Task: estimate the DFT (r2SCAN) result for diaspore (AlO(OH)) (space group Pnma) (at 600 K).
Answer: lattice component of thermal conductivity (κl) 13 W m-1 K-1, lattice thermal conductivity κ_pure of isotopically pure material 13 W m-1 K-1, lattice thermal conductivity at a crystallite size of 100 nm 11 W m-1 K-1, lattice thermal diffusivity (D_lat) 2.9 mm²/s, volumetric specific heat at constant volume 4.32 MJ/(m³ K) and anharmonic phonon linewidth as a percentage of phonon frequency (weighted by heat capacity) 2.2

Task: estimate the HSE06+SOC result for 2H-MoTe2 (space group No. 194).
Answer: undoped a-axis Seebeck coefficient at 600 K -182 uV/K, undoped a-axis Seebeck coefficient at 900 K -124 uV/K, thermopower S (undoped, c direction, 600 K) -789 uV/K and thermopower S (undoped, c direction, 900 K) -580 uV/K

Q: What does DFT (r2SCAN) give for tetragonal LaMgSi2 (space group No. 141) (remark: without LO-TO splitting)?
A: The highest optical phonon frequency at Γ is 449 cm⁻¹.

Task: estimate the DFT (r2SCAN) result for LaY3Sc4O12 (space group Pm) (at 300 K).
Answer: 50% thermal conductivity accumulation frequency 63 cm⁻¹ and 90% thermal conductivity accumulation frequency 277 cm⁻¹

Q: What does r²SCAN+SOC give for CB electrons in diamond cubic Si (remark: The undoped crystal's own electrons and holes change the coefficient by 10 μV/K or more up to 10¹⁹ per cm³ at 900 K, and the second set's often at heavier doping and lower temperature too. Those values hang on the gap, and on giving electrons and holes the same relaxation time. r2SCAN usually makes a gap too narrow. HSE06 gives these bands a gap of 1.13 eV)?
A: The Seebeck coefficient S at T = 900 K and doping concentration 1e+18 cm⁻³ is -242 uV/K, the Seebeck coefficient S at T = 900 K and doping concentration 1e+19 cm⁻³ is -454 uV/K, the Seebeck coefficient S at T = 900 K and doping concentration 1e+20 cm⁻³ is -279 uV/K and the Seebeck coefficient S at T = 900 K and doping concentration 1e+21 cm⁻³ is -122 uV/K.

Q: What does DFT (r2SCAN) give for monoclinic CuInW2O8 (space group No. 15)?
A: The single-axis rms displacement u_rms (Cu, 298 K) is 0.103 Å, the single-axis rms displacement u_rms (In, 298 K) is 0.071 Å, the single-axis rms displacement u_rms (W, 298 K) is 0.064 Å and the single-axis rms displacement u_rms (O, 298 K) is 0.083 Å.

Q: What does HSE06+SOC give for valence-band holes in tetragonal MgCdZn2O4 (space group No. 121)?
A: The Seebeck coefficient S at T = 300 K and doping concentration 1e+18 cm⁻³ is 612 uV/K, the Seebeck coefficient S at T = 300 K and doping concentration 1e+19 cm⁻³ is 416 uV/K, the Seebeck coefficient S at T = 300 K and doping concentration 1e+20 cm⁻³ is 238 uV/K and the Seebeck coefficient S at T = 300 K and doping concentration 1e+21 cm⁻³ is 117 uV/K.

Task: estimate the HSE06+SOC result for valence-band holes in monoclinic ZnGeAsP (space group No. 9).
Answer: peak τ-scaled power factor σS²/τ at 300 K under the constraint abs(S) ≥ 100 μV K⁻¹ 8.1 ×10¹⁰ W/(m K² s) and peak τ-scaled power factor σS²/τ at 600 K under the constraint abs(S) ≥ 100 μV K⁻¹ 35 ×10¹⁰ W/(m K² s)